First-principles data

## wurtzite aluminum nitride, Co_Al, orientation-averaged, defect charge -1, spin moment 3 μB, concentration 1·10²⁰ cm⁻³, neglecting scattering by free electrons and holes
PBEsol (partly with r²SCAN force constants) + T-matrix and Boltzmann transport results
remark: the same calculation in r2SCAN missed its lab check on dopants that give free carriers; the defect's scattering is probably a little low; leaves out scattering by the defect's spin or reorientation
loss of lattice thermal conductivity (LTC) at 300 K: 52 %
defect-induced thermal resistivity at 300 K: 3.5 m K/kW

## wurtzite gallium(III) nitride (space group P63mc), Sr_Ga, charge state -1, free-carrier scattering neglected, defect concentration 1 × 10²⁰ cm⁻³, directionally averaged
r²SCAN + T-matrix and Boltzmann transport results
remark: this method missed its lab check on dopants that give free carriers; the defect's scattering is probably a little low
loss of lattice thermal conductivity (LTC) at 300 K: 59 %
defect-induced thermal resistivity at 300 K: 5.9 m K/kW

## ZnInGaO4 (space group R3m), As on In's site, ordered model, charge +2, no free-carrier scattering, 1e20 defects/cm³, averaged over directions
PBEsol (partly with r²SCAN force constants) + T-matrix and Boltzmann transport results
remark: the same calculation in r2SCAN missed its lab check on dopants that give free carriers; the defect's scattering is probably a little low; the real, disordered material conducts heat much less well; probably a little high, from the phonon mesh
loss of lattice thermal conductivity (LTC) at 300 K: 13 %
defect-induced thermal resistivity at 300 K: 6.7 m K/kW

## bixbyite In2O3 (space group Ia-3), W on In's site, C2-symmetric In site, charge +3, no free-carrier scattering, 1e20 defects/cm³
r²SCAN + T-matrix and Boltzmann transport results
remark: this method missed its lab check on dopants that give free carriers; the defect's scattering is probably a little low
loss of lattice thermal conductivity (LTC) at 300 K: 21 %
defect-induced thermal resistivity at 300 K: 19 m K/kW

## diamond cubic silicon (space group Fd-3m), Cr_Si, neutral defect with 2 unpaired electrons, concentration 1 × 10²⁰ cm⁻³
PBEsol (partly with r²SCAN force constants) + T-matrix and Boltzmann transport results
remark: the same calculation in r2SCAN missed its lab check; leaves out scattering by the defect's spin or reorientation; from a small supercell, whose images affect the defect strongly
loss of lattice thermal conductivity (LTC) at 300 K: 47 %
defect-induced thermal resistivity at 300 K: 6.8 m K/kW

## β-gallia, P_O, O site (CN = 3, 2 tetrahedral Ga neighbors), Q = +1, P off-site after relaxation, w/o free-carrier scattering, defect conc. 1E20/cm3, directional avg.
HSE06 (partly with r²SCAN force constants) + T-matrix and Boltzmann transport results
remark: the same calculation in r2SCAN missed its lab check on dopants that give free carriers; the defect's scattering is probably a little low; probably a little high, from the phonon mesh
loss of lattice thermal conductivity (LTC) at 300 K: 19 %
defect-induced thermal resistivity at 300 K: 14 m K/kW

## wurtzite zinc(II) oxide (space group P63mc), C_Zn, q = +2, C relaxed off-site, no electron–phonon scattering, defect density 1e20 cm⁻³, isotropic average
r²SCAN + T-matrix and Boltzmann transport results
remark: this method missed its lab check on dopants that give free carriers; the defect's scattering is probably a little low; rough, as an atom is too loosely held to be harmonic
loss of lattice thermal conductivity (LTC) at 300 K: 67 %
defect-induced thermal resistivity at 300 K: 42 m K/kW

## BN (space group F-43m), H on N's site, charge -2, H relaxed off the site, like an interstitial beside a vacancy, no free-carrier scattering, 1e20 defects/cm³
HSE06 (partly with r²SCAN force constants) + T-matrix and Boltzmann transport results
remark: the same calculation in r2SCAN missed its lab check on dopants that give free carriers; the defect's scattering is probably a little low; from a small supercell, whose images affect the defect strongly
loss of lattice thermal conductivity (LTC) at 300 K: 58 %
defect-induced thermal resistivity at 300 K: 1.5 m K/kW

## cubic gallium(III) arsenide, Ni_i, charge state 0, 1×10²⁰ defects per cm³
HSE06 (partly with r²SCAN force constants) + T-matrix and Boltzmann transport results
remark: the same calculation in r2SCAN missed its lab check
loss of lattice thermal conductivity (LTC) at 300 K: 40 %
defect-induced thermal resistivity at 300 K: 15 m K/kW

## 4H-silicon carbide, O_C, 4H polytype, C(h) site, q = +1, 1 unpaired electron, no phonon-carrier scattering, defect concentration 1×10²⁰ cm⁻³, directionally averaged
HSE06 (partly with r²SCAN force constants) + T-matrix and Boltzmann transport results
remark: the same calculation in r2SCAN missed its lab check on dopants that give free carriers; the defect's scattering is probably a little low; leaves out scattering by the defect's spin or reorientation; from a small supercell, whose images affect the defect strongly
loss of lattice thermal conductivity (LTC) at 300 K: 54 %
defect-induced thermal resistivity at 300 K: 2.5 m K/kW

## cubic diamond (carbon), Co_i, 1E20 defects/cc, defect charge -1, free-carrier scattering off
r²SCAN + T-matrix and Boltzmann transport results
remark: this method missed its lab check on dopants that give free carriers
loss of lattice thermal conductivity (LTC) at 300 K: 83 %
defect-induced thermal resistivity at 300 K: 2.1 m K/kW

## B3 aluminum arsenide, Sb_Al, 1E20 defects/cc, defect charge +2, free-carrier scattering off
PBEsol (partly with r²SCAN force constants) + T-matrix and Boltzmann transport results
remark: the same calculation in r2SCAN missed its lab check on dopants that give free carriers; the defect's scattering is probably a little low; from a small supercell, whose images affect the defect strongly
loss of lattice thermal conductivity (LTC) at 300 K: 58 %
defect-induced thermal resistivity at 300 K: 20 m K/kW